DFT results

[PBEsol] HfNbSn (I4mm): bulk resistivity at room temperature = 50 μΩ-cm
[PBEsol] PdAl4Si (I4_1/amd): bulk resistivity at room temperature = 23 μΩ-cm
[PBEsol] WGeSi (P4/mmm): bulk resistivity at room temperature = 22 μΩ-cm
[r2SCAN] SrCu2Ge (R-3m): bulk resistivity at room temperature = 22 μΩ-cm